First-principles data

We ran r2SCAN+rVV10 on a neutral selenium-on-molybdenum antisite defect (site 1 of 4) in monoclinic ordered MoS₀.₂₅Se₁.₇₅ in Pm, #6 (simulation box of 24 atoms) (remark: doubtful: the moment doesn't fit the electron count, so bands are partly filled on this k-mesh) and found that its net spin moment of the cell is 0.625 μB and its largest spin moment on one atom is 0.299 μB.

We ran PBE+D3(BJ) on a lead-on-bismuth substitution (site 3 of 3) in nevskite (bismuth monoselenide) (5.56% Pb-doped) (remark: doubtful: the moment doesn't fit the electron count, so bands are partly filled on this k-mesh) and found that its net spin moment of the cell is 0.503 μB and its largest spin moment on one atom is 0.035 μB.